Calculated properties

Q: What does r2SCAN+rVV10 give for monoclinic Cs<sub>2</sub>Rb<sub>3</sub>TlCl<sub>6</sub> (C2/m)?
A: The E<sub>form</sub> is -2.09 eV atom⁻¹.

Task: estimate the r2SCAN+rVV10 result for CdNpBr6 (C2/m).
Answer: E<sub>form</sub> -1.37 eV atom⁻¹

Q: What does r²SCAN give for tetragonal Ti<sub>4</sub>VNi<sub>3</sub> (P4/mmm)?
A: The E<sub>form</sub> is -0.26 eV atom⁻¹.

Q: What does r²SCAN give for monoclinic Hf<sub>4</sub>Ta<sub>2</sub>Al<sub>3</sub>C<sub>3</sub> (C2/c)?
A: The E<sub>form</sub> is -0.74 eV atom⁻¹.

Task: estimate the r2SCAN+rVV10 result for monoclinic C<sub>10</sub>H<sub>10</sub>CuN<sub>4</sub>O<sub>6</sub> (P2<sub>1</sub>/c).
Answer: E<sub>form</sub> -0.38 eV atom⁻¹

Q: What does r²SCAN give for La2RhPt7Ge (Amm2)?
A: The E<sub>form</sub> is -0.91 eV atom⁻¹.

Task: estimate the r2SCAN+U result for triclinic FeV(PO<sub>4</sub>)<sub>2</sub> (P1).
Answer: E<sub>form</sub> -2.34 eV atom⁻¹

Task: estimate the r²SCAN result for trigonal Zr<sub>3</sub>As<sub>2</sub>P (P-3m1).
Answer: E<sub>form</sub> -1.36 eV atom⁻¹